{"compound": "SnPO4", "space_group": "P21/c", "system": "119Sn Mössbauer effect", "method": "r2SCAN", "average isomer shift relative to CaSnO3 or SnO2 [mm/s]": 1.84}
{"compound": "La2MgAu4Sn3", "space_group": "P-4m2", "system": "119Sn Mössbauer effect", "method": "r2SCAN", "average isomer shift relative to CaSnO3 or SnO2 [mm/s]": 1.70}
{"compound": "ScPdSn2", "space_group": "I4/mmm", "system": "119Sn Mössbauer spectrum", "method": "r2SCAN", "average isomer shift relative to CaSnO3 or SnO2 [mm/s]": 2.13}
{"compound": "La2Sn5Ge", "space_group": "I4mm", "system": "119Sn Mössbauer effect", "method": "r2SCAN", "average isomer shift relative to CaSnO3 or SnO2 [mm/s]": 2.46}
{"compound": "La2AuSn3", "space_group": "Fmmm", "system": "119Sn Mössbauer effect", "method": "r2SCAN", "average isomer shift relative to CaSnO3 or SnO2 [mm/s]": 1.81}
{"compound": "La2MgAu3Sn4", "space_group": "P-4m2", "system": "119Sn Mössbauer spectrum", "method": "r2SCAN", "average isomer shift relative to CaSnO3 or SnO2 [mm/s]": 1.90}
{"compound": "LaCo2Sn2", "space_group": "P4/nmm", "system": "119Sn Mössbauer effect", "method": "r2SCAN", "average isomer shift relative to CaSnO3 or SnO2 [mm/s]": 1.75}
{"compound": "Pt3Sn4", "space_group": "R-3m", "system": "119Sn Mössbauer effect", "method": "r2SCAN", "average isomer shift relative to CaSnO3 or SnO2 [mm/s]": 1.90}
{"compound": "Y2PdSn4", "space_group": "Amm2", "system": "119Sn Mössbauer effect", "method": "r2SCAN", "average isomer shift relative to CaSnO3 or SnO2 [mm/s]": 1.97}
{"compound": "La3Mg2Sn4", "space_group": "C2/m", "system": "119Sn Mössbauer effect", "method": "r2SCAN", "average isomer shift relative to CaSnO3 or SnO2 [mm/s]": 1.92}
{"compound": "SrMg4Sn3", "space_group": "P4/mmm", "system": "119Sn Mössbauer effect", "method": "r2SCAN", "average isomer shift relative to CaSnO3 or SnO2 [mm/s]": 1.79}
{"compound": "K3SnCl6", "space_group": "R-3", "system": "119Sn Mössbauer effect", "method": "r²SCAN+rVV10", "average isomer shift relative to CaSnO3 or SnO2 [mm/s]": 2.51}
{"compound": "Ca2Pd3PtSn4", "space_group": "P-4m2", "system": "119Sn Mössbauer spectrum", "method": "r2SCAN", "average isomer shift relative to CaSnO3 or SnO2 [mm/s]": 1.77}
{"compound": "LiPaSn2S5", "space_group": "Cmc21", "system": "119Sn Mössbauer effect", "method": "r²SCAN+rVV10", "average isomer shift relative to CaSnO3 or SnO2 [mm/s]": 3.56}
{"compound": "Y2NiSn3", "space_group": "Cm", "system": "119Sn Mössbauer spectrum", "method": "r2SCAN", "average isomer shift relative to CaSnO3 or SnO2 [mm/s]": 1.95}
{"compound": "Pd5Sn7", "space_group": "C2", "system": "119Sn Mössbauer effect", "method": "r2SCAN", "average isomer shift relative to CaSnO3 or SnO2 [mm/s]": 2.13}